First-principles data

At the r2SCAN meta-GGA level, an O atom (of a hydroxyl; neighbours Zn at 1.93 Å (which has 4 O), Zn at 2.02 Å (5 O), Zn at 2.38 Å (5 O); H at 0.971 Å; 0.97 Å from the defect) at interstitial H (charge -1; as a hydroxyl; nearest metals Zn at 2.4 Å, Zn at 2.4 Å, Ga at 2.5 Å, Zn at 2.6 Å and Ga at 2.8 Å) in amorphous indium gallium zinc oxide with an atomic ratio of In:Ga:Zn = 4:2:3 (remark: such values missed their lab check; a learned potential made the glass; it may ionize in a larger cell; metals trap two of the electrons, and in HSE06 such forms are almost never as stable as charge +1) shows a C_Q(¹⁷O) of -5.70 MHz and an asymmetry ηQ of the quadrupole coupling tensor of 0.45.
According to LAK on r2SCAN geometries, an O atom (bonded to 4 In; 3.13 Å from the defect) at interstitial H (charge -1; as H on metal; nearest metals In at 2.0 Å, In at 2.0 Å, In at 2.7 Å, In at 3.1 Å and In at 3.2 Å) in amorphous In-Zn-O with In:Zn = 5:1 (remark: such values missed their lab check; a learned potential made the glass; usually not the lowest form at this charge; includes a lasting rearrangement of the glass) has a C_Q(¹⁷O) of -1.57 MHz.